Computed values

Pt2Al3 (P-3m1), freestanding [2-1-10]-oriented nanowire, 0.49 nm in diameter,, 5 atoms per unit cell, composition Al3Pt2, T = 300 K, transport along the wire axis by RPBE on rescaled r2SCAN geometries (remark: not checked against measurements; partly reconstructed from the ideal cut) -> ballistic conductance 3.00 G₀, ballistic conductance per cross-sectional area 1.20 ×10¹⁵ S/m², ratio to the bulk's ballistic conductance per area 2.53, ratio to the bulk's conductivity (at the same constant relaxation time) 2.71
Pd2Al3 (P-3m1), freestanding [2-1-10]-oriented nanowire, 1.2 nm in diameter,, 30 atoms per unit cell, composition Al18Pd12, T = 300 K, transport along the wire axis by PBEsol + non-self-consistent spin-orbit coupling on rescaled r2SCAN geometries (remark: not checked against measurements) -> ballistic conductance (Fermi level shifted by -0.2 eV) 7.55 G₀, ballistic conductance (Fermi level shifted by -0.1 eV) 6.69 G₀, ballistic conductance (Fermi level shifted by +0.1 eV) 7.59 G₀, ballistic conductance (Fermi level shifted by +0.2 eV) 7.28 G₀
IrSi (iridium monosilicide) (Pnma), freestanding [010]-oriented nanowire, 1.33 nm in diameter,, 32 atoms per unit cell, composition Ir16Si16, T = 300 K, transport along the wire axis by r²SCAN (remark: not checked against measurements) -> ballistic conductance 11.4 G₀, ballistic conductance per cross-sectional area 0.632 ×10¹⁵ S/m², ratio to the bulk's ballistic conductance per area 0.929, ratio to the bulk's conductivity (at the same constant relaxation time) 0.601
HfSi2 (hafnium disilicide) (Cmcm), freestanding [001]-oriented nanowire, 1.54 nm in diameter,, 42 atoms per unit cell, composition Hf14Si28, T = 300 K, transport along the wire axis by PBEsol on rescaled r2SCAN geometries (remark: not checked against measurements; partly reconstructed from the ideal cut) -> ballistic conductance 5.78 G₀, ballistic conductance per cross-sectional area 0.243 ×10¹⁵ S/m², ratio to the bulk's ballistic conductance per area 0.575, ratio to the bulk's conductivity (at the same constant relaxation time) 0.296